First-principles data

Formula	Symmetry	Method	Remark	Energy relative to the composition-weighted average of LaPtIn3 and CePtIn3 in their I4mm forms [meV per atom]
CeIn6LaPt2	Amm2	LDA	doubtful: it includes the strain energy of another functional's geometry	0.312